Calculated properties

- β-Nb2C (space group P-31m), (10-10) surface, 6.2 Å film: r2SCAN meta-GGA E_surf 3.07 J/m^2
- Mg1 Sn1 Sr1 (001) surface (space group Pnma), film 4.4 angstroms in thickness: r2SCAN meta-GGA E_surf 0.63 J/m^2
- Dy1 Ni1 Si2 (001) surface (space group Cmcm), film 3.9 angstroms in thickness: MACE-MPA-0 (machine-learned potential) (remark: not the ground state) E_surf 1.40 J/m^2
- Ag6 Au2 Sb1 (010) surface (space group Immm), film 17.4 angstroms in thickness: HSE06 hybrid DFT (remark: doubtful: it includes the strain energy of another functional's geometry) E_surf 0.84 J/m^2
- Ag4 Ba3 La1 (110) surface (space group P4/mmm), film 5.6 angstroms in thickness: r2SCAN meta-GGA E_surf 0.49 J/m^2
- Sc5AuAl4 (space group P4/mmm), (110) surface, 4.8 Å film: PET-OMAD-S (machine-learned potential) E_surf 1.34 J/m^2
- Ni2 Si2 Tb1 (100) surface (space group I4/mmm), film 5.9 angstroms in thickness: MACE-MPA-0 (machine-learned potential) E_surf 1.64 J/m^2
- In1 Mg2 Sn1 Sr1 (100) surface (space group I4mm), film 11.7 angstroms in thickness: r2SCAN meta-GGA E_surf 0.83 J/m^2
- tungsten diboride (11-20) surface (space group R-3m), film 7.5 angstroms in thickness: HSE06 hybrid DFT (remark: doubtful: it includes the strain energy of another functional's geometry) E_surf 3.29 J/m^2
- NiCuAl (space group I4mm), (110) surface, 6.2 Å film: DFT (PBEsol) E_surf 1.63 J/m^2
- P2 Ru2 Sc1 (100) surface (space group I4/mmm), film 6.0 angstroms in thickness: r2SCAN meta-GGA E_surf 2.08 J/m^2
- Pb2 Sr1 Te3 (11-20) surface (space group P-3m1), film 9.2 angstroms in thickness: SevenNet-l3i5 (machine-learned potential) E_surf 0.29 J/m^2
- Be1 Hg4 Te5 (010) surface (space group Cm), film 6.7 angstroms in thickness: HSE06 hybrid DFT E_surf 0.15 J/m^2
- Co4CuGa5 (space group P4/mmm), (110) surface, 8.0 Å film: r2SCAN meta-GGA E_surf 1.37 J/m^2
- Na1 S2 Zr1 (11-20) surface (space group R-3m), film 7.2 angstroms in thickness: TM (remark: doubtful: it includes the strain energy of another functional's geometry) E_surf 0.90 J/m^2
- Al2 C3 Th2 (010) surface (space group Pnnm), film 17.3 angstroms in thickness: r2SCAN+SOC E_surf 2.15 J/m^2